DFT results

Q: What does r2SCAN+rVV10 give for Rb$_{3}$Ag$_{2}$PbCl$_{9}$ (space group P-3m1)?
A: The heat of formation is -1.48 eV atom⁻¹.

Q: What does r²SCAN give for V$_{2}$Mn$_{3}$Ga (space group Cmmm)?
A: The heat of formation is -0.28 eV atom⁻¹.

Task: estimate the r2SCAN+U result for SrFeSn(PO$_{4}$)$_{3}$ (space group R-3).
Answer: heat of formation -2.51 eV atom⁻¹

Q: What does r²SCAN give for Ba$_{2}$Sr$_{3}$Al$_{5}$Sn (space group P-6m2)?
A: The heat of formation is -0.44 eV atom⁻¹.

Q: What does r²SCAN give for Mg4HfPd5 (space group P4/mmm)?
A: The heat of formation is -0.71 eV atom⁻¹.

Q: What does r2SCAN+rVV10 give for FrSb$_{2}$ (space group C2/m)?
A: The heat of formation is -0.41 eV atom⁻¹.

Q: What does r²SCAN give for B2 Ir5 Mn2 Zn1 (space group P4/mbm)?
A: The heat of formation is -0.42 eV atom⁻¹.

Q: What does r2SCAN+rVV10 give for C6H11Cl13N2Zn6 (space group C2)?
A: The heat of formation is -0.79 eV atom⁻¹.

Task: estimate the r2SCAN+U result for Ba$_{3}$U$_{2}$NpO$_{9}$ (space group C2/m).
Answer: heat of formation -3.44 eV atom⁻¹

Task: estimate the r²SCAN result for Ru4ZnSi3 (space group P4/mmm).
Answer: heat of formation -0.54 eV atom⁻¹

Q: What does r²SCAN give for Pb2Al2Si2O9 (space group Pbcn)?
A: The heat of formation is -2.69 eV atom⁻¹.

Task: estimate the r2SCAN+U result for RbCaNpBr$_{6}$ (space group P-31c).
Answer: heat of formation -2.09 eV atom⁻¹

Task: estimate the r2SCAN+rVV10 result for C$_{13}$H$_{11}$BrN$_{2}$O$_{3}$S (space group P2$_{1}$).
Answer: heat of formation -0.18 eV atom⁻¹

Task: estimate the r²SCAN result for RbGe (space group I4$_{1}$/acd).
Answer: heat of formation -0.27 eV atom⁻¹

Q: What does r²SCAN give for Pt$_{3}$Cu$_{7}$ (space group C2/m)?
A: The heat of formation is -0.15 eV atom⁻¹.

Q: What does r²SCAN give for CsAgTiF$_{6}$ (space group P312)?
A: The heat of formation is -3.05 eV atom⁻¹.

Q: What does r²SCAN give for Zr$_{2}$VAlN (space group P4/mmm)?
A: The heat of formation is -0.92 eV atom⁻¹.

Q: What does r2SCAN+U+rVV10 give for MnNpBr$_{5}$ (space group C2/c)?
A: The heat of formation is -1.52 eV atom⁻¹.

Q: What does r²SCAN give for NiRuGaAl (space group F-43m)?
A: The heat of formation is -0.54 eV atom⁻¹.

Task: estimate the r²SCAN result for Y$_{6}$Rh$_{2}$O (space group P2$_{1}$/c).
Answer: heat of formation -1.15 eV atom⁻¹

Q: What does r2SCAN+rVV10 give for C$_{16}$H$_{13}$NO$_{2}$ (space group P-1)?
A: The heat of formation is -0.14 eV atom⁻¹.

Q: What does r²SCAN give for RbHg(HF2)F4 (space group P-1)?
A: The heat of formation is -1.70 eV atom⁻¹.

Q: What does r2SCAN+rVV10 give for Hg$_{7}$InS$_{6}$Cl$_{5}$ (space group P-1)?
A: The heat of formation is -0.62 eV atom⁻¹.

Q: What does r²SCAN give for BaCa$_{2}$Zn (space group I4/mmm)?
A: The heat of formation is -0.09 eV atom⁻¹.